Computed values

## V6CrRu5 in Immm
HSE06 results
average DOS within approximately ±0.4 eV of the Fermi level: 0.788 states/eV per atom

## trigonal Hf3PtCu2Zn3 intermetallic in No. 157
r2SCAN-L results
average DOS within approximately ±0.4 eV of the Fermi level: 0.692 states/eV per atom

## monoclinic GeSi3C3Sn in No. 6
optPBE-vdW results
average DOS within approximately ±0.4 eV of the Fermi level: 0.086 states/eV per atom

## orthorhombic V3Mo2Sn intermetallic in No. 65
mBEEF results
average DOS within approximately ±0.4 eV of the Fermi level: 0.855 states/eV per atom

## tetragonal TiCoNiZn intermetallic in No. 119
HSE06 results
average DOS within approximately ±0.4 eV of the Fermi level: 0.326 states/eV per atom

## orthorhombic Y5Ni2Bi intermetallic in No. 69, neutral antisite Ni on the Y sublattice (14-fold site), 32-site supercell
PBEsol results
average DOS within approximately ±0.4 eV of the Fermi level: 0.976 states/eV per atom

## tetragonal Mg4AuCu intermetallic in No. 97, Cu-site Mn, site fraction 1/4
v2-sregTM results
average DOS within approximately ±0.4 eV of the Fermi level: 0.414 states/eV per atom
spin polarization ratio near the Fermi energy: -11.27 %
largest on-site spin moment: 3.512 μ_B

## hexagonal hafnium cobalt silicide (HfCo6Si6) in No. 191
v2-sregTM results
average DOS within approximately ±0.4 eV of the Fermi level: 0.542 states/eV per atom